We ran rev-vdW-DF2 on the band of the O-H stretch of hydrogen-bonded OH bonded to Si (3 modes per cell) at the reacting site before the step O-H* + HfCl4 → O-HfCl3* + HCl on α-quartz SiO2(10-10) with 7.6 vicinal silanols per nm² (1.3 nm² cell) and found that its mean bond length ⟨r⟩ of the stretching bonds is 0.994 Å.